Calculated properties

rhombohedral AuRhS2 (R-3m) by r²SCAN -> mean atomic volume 19 Å³ per atom
trigonal Hf2TiS6 (P-3m1) by r²SCAN+D3(BJ) -> mean atomic volume 21 Å³ per atom